Computed values

Zr3HfSi4S4 in I4mm by RPBE → volume 17.4 Å³ per atom